Sr₂Ni₃ (Cmce, No. 64) | SevenNet-l3i5 (machine-learned potential) | E_f: -0.02 eV atom⁻¹
A15 V3As (Pm-3n) | mBEEF | electronic DOS in a window of about ±0.4 eV centered on the Fermi energy: 0.714 states/eV per atom
cubic SrTiO3 (Pm-3m), In substituting for Sr, 1 in 8 | DFT-r2SCAN | total magnetic moment per cell: 1 μ_B | max. atomic spin moment m_s: 0.469 μ_B
Cs3GaF6 (R-3), (11-20) surface, 10.1 Å film | DFT-HSE06 (remark: doubtful: the cells may differ in a second way, such as a distortion that only some of them made, so their differences needn't come from the stated change) | surface energy γ: 0.26 J m⁻²